Calculated properties

We ran PBE on hexagonal Ca3Cu7NiSn4 intermetallic [#186] and found that its maximum atom-resolved spin moment is 0.000 Bohr magnetons.